Q: What does DD-RSH-CAM give for K2NiPbN6O12 (Fm-3, #202)?
A: The theoretical maximum bandgap in the neighbourhood of the Fermi energy is 5.366 eV, the theoretical occupied-unoccupied gap is 5.366 eV and the highest spin magnetic moment among all atomic sites is 1.820 μ_B.

Task: estimate the SevenNet-0 (machine-learned potential) result for a V_{Nb}× center in ScSi2NbO8 (I-4, #82) (48 atoms per supercell, pure elements as reference).
Answer: formation energy 15.35 eV

Task: estimate the GAM result for NaAg3ZrSeS3 (R3m, #160).
Answer: total (electronic + ionic) dielectric constant 8.2

Task: estimate the DFT-LDA result for Pt3Al (Pm-3m).
Answer: density of electronic states g(E) within roughly 0.4 eV on either side of the Fermi level 0.606 states/eV per atom

Q: What does GGA-PBEsol give for In substituting for Ga (next to 4 N) in Ga2AlN2P (P3m1) (1 in 8)?
A: The density of electronic states g(E) within roughly 0.4 eV on either side of the Fermi level is 0.086 states/eV per atom.

Q: What does MS1 give for a V_{Ca}× center in a sheet of Ca2MnBr6 (cell size N_atoms = 27)?
A: The electron affinity is 6.20 eV.

Task: estimate the vdW-DF3-opt1 result for an As_{S} center in V2CS2 (R-3m, #166) (1 in every 14 substituted) (remark: doubtful: it includes the strain energy of another functional's geometry).
Answer: substitutional energy 1.34 eV

Task: estimate the PBEsol+DMFT result for a Co_{Ni} center in half-Heusler TiNiSb (1 in every 8 substituted).
Answer: largest persistent d-electron local moment in the paramagnet 0.322 μ_B and largest equal-time local magnetic moment of any d shell 1.674 μ_B

Q: What does r²SCAN give for the (110) surface of Ru4CuAl5 (P4/mmm) (8.5 Å film)?
A: The γ_surf is 2.21 J m-2.

Q: What does r2SCAN+rVV10 give for a neutral V vacancy in VCo2Pt (P4/mmm) (32-atom cell) (remark: doubtful)?
A: The density of electronic states g(E) within roughly 0.4 eV on either side of the Fermi level is 0.686 states/eV per atom, the spin polarisation in the vicinity of the Fermi level is -78.21 %, the total spin moment ms of the cell is 12 μ_B and the highest spin magnetic moment among all atomic sites is 1.611 μ_B.

Task: estimate the r²SCAN result for Mg2AsSb3 (Cmc21).
Answer: strong-absorption onset (α = 10 μm⁻¹) 0.860 eV, spectral reflectance at 589 nm 30.65 %, index of refraction at 589 nm 3.177, imaginary part of the refractive index at 589 nm 0.936, index of refraction at 193 nm 1.353 and imaginary part of the refractive index at 193 nm 2.250

Q: What does GGA-PBEsol give for Ag4Al3(100) surface (C2/m, #12) (11.0-Å-thick slab)?
A: The γ_surf is 1.17 J m-2.